Calculated properties

| formula | space group | case | theory | remark | result | measured |
|---|---|---|---|---|---|---|
| PtPd2NiSi4 | Pm, No. 6 | - | LDA | doubtful: it includes the strain energy of another functional's geometry | formation energy per atom -0.61 eV/atom | - |
| ordered AlP0.25As0.75 | Cm, No. 8 | -2.25% biaxial strain parallel to (001), zero out-of-plane strain | PBEsol | - | hole conductivity effective mass (directional harmonic mean) 0.358 m_0; total energy per atom referenced to zero strain 13.21 meV/atom; average in-plane stress (σxx + σyy)/2 (tensile > 0) -4.346 GPa | - |
| In3As2Sb | P3m1 | - | PET-OMat-S (machine-learned potential) | - | volume per atom 31.9 Å³ per atom | - |
| K4Sb3 | Cmcm | - | PBE | - | formation energy per atom -0.43 eV/atom | - |
| MgZnO2 | C2 | - | SevenNet-l3i5 (machine-learned potential) | - | ΔE relative to the C2/m configuration 1.110 meV/atom | - |
| TaVCrC | P-3m1, No. 164 | - | r2SCAN | doubtful: it includes the strain energy of another functional's geometry | formation energy per atom -0.05 eV/atom | - |
| SnGe3Se3Te | Pm | - | PBE | - | hole conductivity effective mass (directional harmonic mean) 0.242 m_0 | - |
| PbHgSeTe | P63mc | +2.4% biaxial strain in the (0001) plane | HSE06 | - | calculated bandgap energy 0.70 eV | - |
| MnFe4Pt2Co3 | Pm, No. 6 | - | PET-OMat-S (machine-learned potential) | - | formation energy per atom -0.10 eV/atom | - |
| Ti2VMoSi8 | C222, No. 21 | shear strain of +2.25% between the [100] and [001] directions | PBEsol | - | DOS near EF (about ±0.4 eV) 0.382 states/eV per atom | - |
| B3N2As | P-6m2, No. 187 | - | LDA | - | volume per atom 11.8 Å³ per atom | - |
| WO2Cl | P4/mmm | -0.8% biaxial strain in the (001) plane | LDA | - | volume per atom 16.5 Å³ per atom | - |
| GeSnO3 | Amm2, No. 38 | - | PBE | - | hole conductivity effective mass (directional harmonic mean) 1.775 m_0 | - |
| La2Ag3Cu3Al4 | Amm2 | +1.6% uniaxial strain along [010] | LDA (VWN) | - | DOS near EF (about ±0.4 eV) 0.460 states/eV per atom | - |
| NbWCr2N2 | P4/nmm | P4/nmm order with 0% unlike pairs | WC | doubtful: it includes the strain energy of another functional's geometry | energy difference ΔE with respect to the P4/nmm arrangement having 50% dissimilar-atom pairs 0.929 meV/atom | - |
| AgAuSe | Cmcm, No. 63 | - | SevenNet-0 (machine-learned potential) | - | GH 9.71 GPa; polycrystalline Young's modulus (Hill) 26.62 GPa; Voigt-Reuss-Hill Poisson ratio ν_VRH 0.370; longitudinal sound speed in the polycrystalline material 2.296 km/s; shear sound speed (polycrystalline) 1.042 km/s; Debye temperature ΘD from the average sound velocity 121.7 K | - |
| ordered PtSi0.25Ge0.75 | Pm, No. 6 | +3% isotropic strain within the (001) plane | LAK | - | DOS near EF (about ±0.2 eV) 0.239 states/eV per atom | - |
| Nb2MnCoSb2 | R3m | +3% uniaxial strain along [11-20] | PBE | - | strain averaged over the two transverse directions -0.845 % | - |
| PdCuSn2 | Pnnm | on the lattice of AuCuSn2 | WC | - | DOS near EF (about ±0.2 eV) 0.445 states/eV per atom | - |
| NiAs-type NiBi | - | uniaxially strained by +1% along [0001] | r2SCAN | - | lattice constant a 4.107 Å; c-axis lattice parameter 5.284 Å; theoretical density 11.52 g/cc; average nearest-neighbor distance ⟨dNN⟩ 2.678 Å; minimum distance from Ni to its nearest neighbors 2.642 Å; first-shell Ni bond distance (max.) 2.714 Å | unstrained NiBi (anti-NiAs type, P63/mmc): a = 4.07, c = 5.33 Å (298 K) |
| K4SnS4 | P-43m | - | rSCAN | doubtful: it includes the strain energy of another functional's geometry | formation energy per atom -1.13 eV/atom | - |
| MgZn5O6 | C222, No. 21 | - | PBEsol | - | first-shell Mg bond distance (max.) 1.966 Å | - |
| VS2 | P-3m1, No. 164 | - | rVV10 | - | volume per atom 17.5 Å³ per atom | - |
| Bi2YScO6 | P3m1, No. 156 | - | r2SCAN | - | hole conductivity effective mass (directional harmonic mean) 0.596 m_0 | - |